First-principles data

Q: What does AFQMC on the volume (with the RPA's size correction and r²SCAN's curve) give for double perovskite Ba₂CaTeO₆?
A: The volume from auxiliary-field quantum Monte Carlo is 14.73 Å3/atom and the bulk modulus K calculated with AFQMC is 116 GPa.